DFT results

Formula; System; Theory; Remark; Result
α-cristobalite SiO2(101) surface with 4.9 single silanol groups per nm²; "band of the antisymmetric Al-O stretch of OH bonded to Al (mixed with the bend of OH bonded to Si; one mode per cell) at the reacting site before the step Al-O-H* + Hf(NMe2)4 → Al-O-Hf(NMe2)3* + HNMe2 (earlier: AlMe3 monomer binds at O-H and loses Me as CH4, then H2O replaces the grafted group's Me with OH, releasing CH4 (twice)), A_cell = 1.6 nm²"; PBEsol; such values missed their lab check in r2SCAN+rVV10; harmonic frequency ω 852 cm^-1
hydrogen-terminated Si(001) 2×1 surface; "band of the twist of BH2 bonded to Ge and Si (mixed with the Ge-B stretch of BH2 bonded to Ge and Si; one mode per cell) at the reacting site after the step BH3(g) + H* → BH2* + H2(g) (at a surface Ge atom next to Si), A_cell = 2.4 nm²"; rev-vdW-DF2; the product may have lower forms; harmonic frequency ω 568 cm^-1
aminated monoclinic HfO2(001) with 3.8 bridging NH2 and 3.8 bridging OH per nm²; "band of the wag of NH2 bonded to two Hf (mixed with the twist of NH2 bonded to two Hf; 3 modes per cell) at the reacting site before the step N-H* + HfCl4 → N-HfCl3* + HCl, A_cell = 1.1 nm²"; rev-vdW-DF2; such values missed their lab check in r2SCAN+rVV10; intensity-weighted average harmonic wavenumber 707 cm^-1
β-Si3N4(0001) surface terminated with 6.0 NH2 and 6.0 NH per nm²; "band of the Si-N stretch of NH2 bonded to Si (mixed with the bend of NH bonded to two Si; motion of the slab's own bonds; 2 modes per cell) at the reacting site after the step N-HfCl3* + NH3 → N-HfCl2(NH2)* + HCl (earlier: HfCl4 binds at N-H and loses Cl as HCl), A_cell = 1.5 nm²"; rev-vdW-DF2; "such values missed their lab check in r2SCAN+rVV10; the product may have lower forms"; intensity-weighted average harmonic wavenumber 812 cm^-1